Computed values

| Crystal | Symmetry | Theory | Remark | E_form [eV/atom] |
|---|---|---|---|---|
| ordered Mg0.4Cd0.6S0.8Se0.2 | R3m | DFT-HSE06 | - | -1.08 |
| Mn4C5 | I4/m | DFT-r2SCAN | - | 0.57 |
| Ba3SrAu4Sn2 | C2 | DFT-PBEsol | - | -0.73 |
| AlSc2In3N6 | P3m1 | r2SCAN+rVV10 | - | -0.93 |
| Ca2Au3 | P-3m1 | DFT-PBEsol | - | -0.56 |
| ZrTiW | Imma | DFT-HSE06 | doubtful: it includes the strain energy of another functional's geometry | 0.06 |
| ordered LiSrP0.5As0.5 | P-6m2 | PET-OMat-S (machine-learned potential) | - | -1.01 |
| ordered Mg0.4Zn0.6O | I4/mmm | DFT-HSE06 | doubtful: it includes the strain energy of another functional's geometry | -1.97 |
| Hf2Au3Cu | P4mm | DFT-HSE06 | doubtful: it includes the strain energy of another functional's geometry | -0.46 |
| LaYRu2Si2 | P4mm | DFT-PBEsol | - | -0.82 |
| FrLuS2 | P63/mmc | SCAN+rVV10 | - | -2.08 |
| Hf2ZrIn | P4/mmm | DFT-r2SCAN | - | -0.14 |
| Sc2MoZn5 | I4mm | DFT-HSE06 | doubtful: it includes the strain energy of another functional's geometry | -0.11 |
| Ta3C2 | R-3m | DFT-HSE06 | doubtful: it includes the strain energy of another functional's geometry | -0.78 |
| Ba3GeO | Imma | BEEF-vdW | - | -1.40 |
| TaAuAl | P63/mmc | r2SCAN+rVV10 | doubtful: it includes the strain energy of another functional's geometry | -0.22 |